First-principles data

compound; symmetry; case; functional; remark; result
Pd2Ni2SiGe3; No. 6; (001) in-plane biaxial strain of +3%, no out-of-plane cell relaxation; PW91; -; "density of states within about 0.2 eV of the Fermi level 0.356 states/eV per atom; energy relative to the unstrained cell 22.94 meV/atom; mean in-plane stress, positive in tension 7.526 GPa"
Ag2InSbO5; P4mm; -; GGA-PBE; -; density of states within about 0.2 eV of the Fermi level 0.526 states/eV per atom
MoHfP2; No. 164; uniaxial strain ∥ [11-20]: +3.6%, transverse dimensions constant; GGA-PBE; -; "density of states within about 0.2 eV of the Fermi level 0.447 states/eV per atom; energy relative to the unstrained cell 14.85 meV/atom; uniaxial stress, positive in tension 8.112 GPa"
HfMoS4; No. 6; (001)-plane biaxial strain: -1%; PBE+D3(BJ); -; "density of states within about 0.2 eV of the Fermi level 0.531 states/eV per atom; energy relative to the unstrained cell 2.787 meV/atom; mean in-plane stress, positive in tension -2.266 GPa"
NbZrTaO6; No. 156; -; MS2; -; density of states within about 0.2 eV of the Fermi level 0.805 states/eV per atom
CuTaRuCo5; No. 25; same cell size and shape as TiTaRuCo5; GGA-PBEsol; -; "density of states within about 0.2 eV of the Fermi level 1.228 states/eV per atom; spin polarisation near the Fermi level -45.72 %; largest spin moment on one atom 1.609 μB"
RuNbN2; No. 141; -; r²SCAN; -; density of states within about 0.2 eV of the Fermi level 0.649 states/eV per atom
B2 AuCd; -; (110)-plane biaxial strain: +1%; revPBE; -; "density of states within about 0.2 eV of the Fermi level 0.249 states/eV per atom; mean Fermi velocity 15.10 10⁵ m/s"
LaTi2SbO6; No. 8; pressure: 16 GPa; SCAN; -; density of states within about 0.2 eV of the Fermi level 0.131 states/eV per atom
Ti2TaW3; No. 156; (0001)-plane biaxial strain: +1.6%; rVV10; -; "density of states within about 0.2 eV of the Fermi level 1.156 states/eV per atom; energy relative to the unstrained cell 8.740 meV/atom; mean in-plane stress, positive in tension 5.155 GPa"
Ti4CN3; No. 65; (001)-plane biaxial strain: -2%; LDA (VWN); -; density of states within about 0.2 eV of the Fermi level 0.363 states/eV per atom
CoNiSi4; P4/mmm; -; GGA-PBE; -; density of states within about 0.2 eV of the Fermi level 0.189 states/eV per atom
Nb6BiSb; No. 200; -; GGA-PBE; doubtful; density of states within about 0.2 eV of the Fermi level 0.426 states/eV per atom
MnFe; No. 221; -; WC; -; "density of states within about 0.2 eV of the Fermi level 1.106 states/eV per atom; mean Fermi velocity 3.174 10⁵ m/s; spin polarisation near the Fermi level 50.44 %; shear modulus (Hill average) 109.7 GPa; Young's modulus (Hill average) 288.1 GPa; elastic constant C11 330.3 GPa"
Au3Ag2In2Sn3; No. 6; pressure: 6 GPa; GGA-PBEsol; -; density of states within about 0.2 eV of the Fermi level 0.347 states/eV per atom
CoPdFe; No. 164; -; LDA (VWN); -; "density of states within about 0.2 eV of the Fermi level 0.975 states/eV per atom; spin polarisation near the Fermi level -59.45 %; largest spin moment on one atom 2.797 μB"